Computed values

Compound	Symmetry	Functional	Formation energy [eV per atom]
Sc15In16VS48	P1	LDA	-1.21